SrFe2O4 in Cmc2_1, no. 36
functional: DFT-r2SCAN
theoretical density: 4.45 g/cm³
energy relative to the most stable decomposition products: -26 meV/atom
cohesive energy Ec: 5.38 eV per atom

SrV2O5 in Pmmn
functional: r²SCAN+U
theoretical density: 4.19 g/cm³
energy relative to the most stable decomposition products: -1 meV/atom

In6SnO7(OH)7 in P1, no. 1
functional: DFT-r2SCAN
theoretical density: 6.08 g/cm³
energy relative to the most stable decomposition products: 30 meV/atom
cohesive energy Ec: 4.16 eV per atom
density of states at the Fermi level: 0.04 per eV per atom

Be4Sc2CO2N2 in I4/mmm, no. 139
functional: DFT-r2SCAN
theoretical density: 3.35 g/cm³
cohesive energy Ec: 5.98 eV per atom
density of states at the Fermi level: 0.107 per eV per atom

InGaAl5Sb6As in P1, no. 1
functional: DFT-r2SCAN
theoretical density: 4.60 g/cm³
energy relative to the most stable decomposition products: 17 meV/atom
cohesive energy Ec: 3.25 eV per atom

K2NiTe2 in Immm, no. 71
functional: r²SCAN+rVV10
theoretical density: 4.27 g/cm³
energy relative to the most stable decomposition products: 36 meV/atom
cohesive energy Ec: 3.14 eV per atom

trimagnesium dinitride in R-3m, no. 166
functional: DFT-r2SCAN
theoretical density: 2.32 g/cm³
cohesive energy Ec: 3.59 eV per atom
experimental value: Mg3N2 (Ia-3): density = 2.7 g/cm³, cohesive energy = 439.58 kcal/mol (0 K)

ZnGa2ZrN4 in P3m1, no. 156
functional: DFT-r2SCAN
theoretical density: 6.17 g/cm³
energy relative to the most stable decomposition products: 17 meV/atom
cohesive energy Ec: 4.87 eV per atom

NaAgZn4Sc2O8 in R-3m, no. 166
functional: DFT-r2SCAN
theoretical density: 5.16 g/cm³
energy relative to the most stable decomposition products: 9 meV/atom
cohesive energy Ec: 4.75 eV per atom

AlMoF6 in R-3, no. 148
functional: r²SCAN+U+rVV10
theoretical density: 4.17 g/cm³
energy relative to the most stable decomposition products: -2 meV/atom

ScRu2Ge2 in I4/mmm
functional: DFT-r2SCAN
theoretical density: 7.74 g/cm³
energy relative to the most stable decomposition products: 75 meV/atom
cohesive energy Ec: 5.42 eV per atom
density of states at the Fermi level: 0.51 per eV per atom

Heusler Co2TaGa
functional: DFT-r2SCAN
theoretical density: 11.85 g/cm³
energy relative to the most stable decomposition products: -111 meV/atom
cohesive energy Ec: 5.43 eV per atom
density of states at the Fermi level: 0.18 per eV per atom

NaCuSi6As6 in P2/m
functional: DFT-r2SCAN
theoretical density: 3.40 g/cm³
energy relative to the most stable decomposition products: 62 meV/atom
cohesive energy Ec: 3.72 eV per atom

Ag2CdGeTe4 in I-42m, no. 121
functional: DFT-r2SCAN
theoretical density: 5.86 g/cm³
energy relative to the most stable decomposition products: 1 meV/atom
cohesive energy Ec: 2.68 eV per atom

CdZn2S3 in Cc
functional: DFT-r2SCAN
theoretical density: 4.40 g/cm³
energy relative to the most stable decomposition products: 10 meV/atom
cohesive energy Ec: 3.06 eV per atom

ZrGeO4 in Cmmm
functional: DFT-r2SCAN
theoretical density: 5.67 g/cm³
energy relative to the most stable decomposition products: 146 meV/atom
cohesive energy Ec: 6.14 eV per atom

Ba8AgP5 in P2221
functional: DFT-r2SCAN
theoretical density: 4.72 g/cm³
energy relative to the most stable decomposition products: -3 meV/atom
cohesive energy Ec: 3.72 eV per atom

In6Te11Se4 in Cm, no. 8
functional: r²SCAN+rVV10
theoretical density: 5.88 g/cm³
energy relative to the most stable decomposition products: 24 meV/atom
cohesive energy Ec: 2.94 eV per atom

Ag2ZnSnS4 in I-4
functional: DFT-r2SCAN
theoretical density: 4.77 g/cm³
energy relative to the most stable decomposition products: -12 meV/atom
cohesive energy Ec: 3.28 eV per atom
experimental value: density = 4.822 g/cm³ (pirquitasite, X-ray density, natural mineral)

LiTa8Mo4N16 in P4/mmm
functional: r²SCAN+rVV10
theoretical density: 11.22 g/cm³
energy relative to the most stable decomposition products: 97 meV/atom
cohesive energy Ec: 6.90 eV per atom
density of states at the Fermi level: 0.27 per eV per atom

CdBeTe2 in P-4m2, no. 115
functional: DFT-r2SCAN
theoretical density: 5.49 g/cm³
energy relative to the most stable decomposition products: 59 meV/atom
cohesive energy Ec: 2.81 eV per atom

ScAlB4 in Cmmm, no. 65
functional: DFT-r2SCAN
theoretical density: 3.41 g/cm³
energy relative to the most stable decomposition products: 5 meV/atom
cohesive energy Ec: 5.93 eV per atom
density of states at the Fermi level: 0.14 per eV per atom

Pt16Sn16S15 in R3, no. 146
functional: DFT-r2SCAN
theoretical density: 9.81 g/cm³
cohesive energy Ec: 4.60 eV per atom

LiZnBS3 in Cc
functional: DFT-r2SCAN
theoretical density: 2.74 g/cm³
energy relative to the most stable decomposition products: 64 meV/atom
cohesive energy Ec: 3.89 eV per atom

LiBaAgSiTe4 in I-4, no. 82
functional: DFT-r2SCAN
theoretical density: 5.11 g/cm³
energy relative to the most stable decomposition products: 4 meV/atom
cohesive energy Ec: 3.38 eV per atom

lithium titanium oxyphosphate in Pnma, no. 62
functional: DFT-r2SCAN
theoretical density: 3.23 g/cm³
energy relative to the most stable decomposition products: -11 meV/atom
cohesive energy Ec: 5.82 eV per atom

Nb2CH in P-3m1, no. 164
functional: DFT-PBEsol
theoretical density: 7.83 g/cm³
energy relative to the most stable decomposition products: 12 meV/atom
density of states at the Fermi level: 0.26 per eV per atom

ScCu3Ga2 in P-3m1
functional: DFT-r2SCAN
theoretical density: 7.13 g/cm³
energy relative to the most stable decomposition products: 49 meV/atom
cohesive energy Ec: 3.87 eV per atom
density of states at the Fermi level: 0.43 per eV per atom

CsK3O in Pnma, no. 62
functional: DFT-r2SCAN
theoretical density: 1.73 g/cm³
energy relative to the most stable decomposition products: 36 meV/atom
cohesive energy Ec: 1.88 eV per atom
density of states at the Fermi level: 0.35 per eV per atom

MgNi3O4 in Pm-3m, no. 221
functional: DFT-r2SCAN
theoretical density: 6.06 g/cm³
energy relative to the most stable decomposition products: -11 meV/atom
cohesive energy Ec: 5.01 eV per atom

TiSiTe in I4/mmm, no. 139
functional: optB86b-vdW
theoretical density: 5.53 g/cm³
energy relative to the most stable decomposition products: 89 meV/atom
density of states at the Fermi level: 0.17 per eV per atom

CrVO2(OH)2 in C2/m, no. 12
functional: r²SCAN+rVV10
theoretical density: 3.99 g/cm³
energy relative to the most stable decomposition products: 26 meV/atom
cohesive energy Ec: 5.12 eV per atom